1. ordered Hf₁.₅Ti₀.₅O (space group C2/m, No. 12): r2SCAN meta-GGA V/N 14 Å3/atom
2. NbHf₄N₄ (space group I4/m, No. 87): r2SCAN+SOC V/N 13 Å3/atom
3. Co₅Ni₂RhRu₂ (space group R3̄m, No. 166): DFT (PBEsol) V/N 12 Å3/atom
4. Fe₄Pt₃Co (space group C2/m, No. 12): SevenNet-l3i5 (machine-learned potential) V/N 13 Å3/atom